Simulation summary

compound & case & theory & remark & half the slab's total excess 2D stress along the 5.01 Å lattice vector (tensile positive) [N/m] & half the slab's total excess 2D stress perpendicular to the 5.01 Å lattice vector (tensile positive) [N/m] & absolute in-plane excess shear stress per surface parallel to the 5.01 Å cell edge [N/m] \\
\hline
polar o-phase (Pca21) HfO2 (101) film with 8 layers of metal ions and vacuum on both sides & polar axis ∥ c, double-sided H2O adsorption at 3 per 36 Å² per face & r2SCAN+rVV10 & not checked against measurements; includes the effect of the field from its faces' net charge; it may have no barrier to the lower form; only metastable & -1.49 & -0.77 & 0.41 \\